DFT results

| compound | symmetry | method | remark | result |
|---|---|---|---|---|
| tetragonal lanthanum nickel platinum silicide (La2Ni3PtSi4) | P-4m2, tetragonal | DFT-r2SCAN | - | Fermi-level DOS projected onto La 5d orbitals (per eV per La atom) 0.72; Fermi-level DOS projected onto La 4f orbitals (per eV per La atom) 0.083; Fermi-level DOS projected onto Ni 3d orbitals (per eV per Ni atom) 0.56; Fermi-level DOS projected onto Pt 5d orbitals (per eV per Pt atom) 0.53; Fermi-level DOS projected onto Si 3p orbitals (per eV per Si atom) 0.39 |
| orthorhombic erbium platinum germanide (ErPtGe) | Pnma, orthorhombic | DFT-r2SCAN | - | density of states at the Fermi level 0.37 per eV per atom |
| rhombohedral rubidium lanthanum sulfide (RbLaS2) | R-3m, rhombohedral | r²SCAN+rVV10 | - | average Bader volume per Rb atom 28.5 Å^3; average Bader volume per La atom 21.6 Å^3; average Bader volume per S atom 35.6 Å^3 |
| orthorhombic scandium manganese rhodium germanide (Sc3Mn2RhGe3) | Amm2, orthorhombic | DFT-r2SCAN | metallic, and in good metals electrons carry most of the heat | B/G 1.56; compressional wave velocity 5.70 km/s; transverse speed of sound 3.35 km/s; mean sound speed 3.72 km/s; Debye temperature θD 430 K; minimum lattice thermal conductivity 1.0 W/mK |